formula  symmetry  theory  result
Ba₂CaH₆  P3̄m1, No. 164  r²SCAN+SOC  r2SCAN gap with SOC 2.58 eV
Y₂Ni₃  Fdd2, No. 43  DFT (r2SCAN)  hyperbolic bandwidth 0.00 eV; average imaginary part of the interband relative permittivity (800–2500 nm) 44